Simulation summary

formula & symmetry & system & theory & result \\
\hline
trigonal AlIn$_2$N$_3$ & No. 156 & - & DFT-PBEsol & calculated widest band gap in the vicinity of the Fermi level 0.243 eV; calculated gap between the highest occupied and lowest unoccupied levels 0.243 eV \\
SnGeO4 & - & (100) film, about 10 Å thick ({110} on the underlying tetragonal axes), with Se for the outermost O & DFT-PBEsol & average nearest-neighbor distance 2.017 angstrom; thickness t measured between outermost atomic centres 10.95 angstrom; substituent–host NN distance in the slab 2.627 angstrom \\
rhombohedral Ga$_2$In$_3$P$_2$As$_3$ & No. 160 & silicon on the arsenic site (site 3 of 3), 16.7% Si substitution & DFT-r2SCAN & unit-cell edge length a 4.109 angstrom; lattice parameter c 51.27 angstrom; ⟨d$_{NN}$⟩ (dopant site, 4-fold coordination) 2.527 angstrom \\
cubic HgBa & No. 221 & zinc on the mercury site, substituted fraction x = 1/16 & PET-MAD-S 1.6 (machine-learned potential) & energy of substitution 0.8 eV \\